HSE06 ΔSCF on r2SCAN+rVV10 geometries gives a C atom (in C3H7O; bonded to 3 H and C; one of 2 alike) of reacted iPrOH (split into C3H7O (on Zn) and H (on O)) on hydroxylated wurtzite ZnO(0001), with 5.6 bridging OH per nm² (coverage 0.92 per nm²) (remark: not checked against measurements; the slab has an unscreened polarization field; other products may be lower) a core-level C 1s binding-energy shift relative to C bonded to 3 H and C in gaseous iPrOH, a mean over 2 such atoms of -2.46 eV.

r2SCAN meta-GGA gives an O atom (bonded to 3 Ga; 2.72 Å from the defect) at an O vacancy holding two H (charge 0; as two H on metals; the missing O was bonded to 2 Ga and 1 Zn; nearest metals Ga at 1.7 Å, Zn at 2.6 Å, Ga at 2.6 Å, Ga at 3.1 Å and Ga at 3.1 Å) in amorphous indium gallium zinc oxide with an atomic ratio of In:Ga:Zn = 1:2:1 (remark: not checked against measurements; a learned potential made the glass; includes a lasting rearrangement of the glass; with the core hole its sign may differ) an initial-state O 1s core-level binding energy shift relative to the O average in the defect-free film of 0.20 eV and an O 1s binding energy shift in the initial-state approximation, relative to the same atom without the defect of -0.07 eV.

DD-RSH-CAM predicts that a substitutional Bi impurity at the P site (Bi_P) in ordered In0.5Al0.5P [P-4m2] has a closest bismuth–aluminum distance, charge state +1 of 2.67 Å, a distance of the Bi atom from the lattice site, charge +1 of 0.08 Å, a closest bismuth–aluminum distance, charge state 0 of 2.65 Å and a distance of the Bi atom from the lattice site, charge 0 of 0.01 Å.

HSE06 hybrid DFT gives Pt on Ga's site in zinc-blende GaP [F-43m] (net spin 1 μB at charge 0 and 0 μB at charge -1) (remark: the spin is unsure) an ε(0/1−) − Ev of 0.90 eV and an Ec − ε(0/1−) of 1.36 eV.